Computed values

formula  space group  system  method  remark  log10 of the vacancies per host atom needed to trap half of the Br (100 °C)  log10 of the vacancies per host atom needed to trap half of the Br (400 °C)  log10 of the vacancies per host atom needed to trap half of the Br (800 °C)
WC  P-6m2  Br trapped at a vacancy of W  r2SCAN  not checked against measurements; the small cell strains the interstitial, raising its energy  -105.6  -58.9  -37.3